1. SrS(100) [Fm-3m]/SrZrO<sub>3</sub>(100) [Pm-3m] heterointerface: r2SCAN+rVV10 with HSE06 band edges valence offset (film less substrate) 1.63 eV, conduction offset (film less substrate) 0.200 eV